Calculated properties

Calculations on CuPdAsSe₂ (Cmc2₁) with r2SCAN+rVV10 yield a B0 of 97 GPa.
Calculations on the Zr₆Ni₂N (1 0 -1) surface (C2/m) (non-spin-polarized) with r2SCAN yield an E_surf of 1.86 J/m².
With r2SCAN, we obtain for Hf2Co2Ga (P4/mbm) an average volume per atom of 15.8 Å³ per atom.
With the study of a defect in HSE06 (with r2SCAN's lattice and size correction), we obtain for Nᵢ in Li₂TaNbO₆ (R3) a HSE06 donor charge transition level below the conduction band minimum of 2.66 eV, an EA − E_VBM of the defect (HSE06) of 3.42 eV and a HSE06 trap depth of the deepest defect level, relative to the nearest band edge of 2.49 eV.